Computed values

When CaTa2O6 in P4/mmm is calculated with PBEsol, the energy of formation is -3.06 eV/atom. When ZnAl2Te4 in I-4 is calculated with N12, the energy of formation is -0.36 eV/atom.